First-principles data

SevenNet-0 (machine-learned potential) run on C1 Ge1 V2 in #166 (remark: doubtful: the cell is unstable against strain in DFT) finished: shear modulus (Hill average) = 40.90 GPa, Young's modulus (Hill average) = 113.9 GPa, elastic constant C11 = 217.6 GPa, elastic constant C12 = 142.2 GPa, elastic constant C13 = 154.1 GPa, elastic constant C33 = 253.8 GPa
M06-2X run on Se1 Te3 Zn4 in #160 finished: calculated band gap = 4.27 eV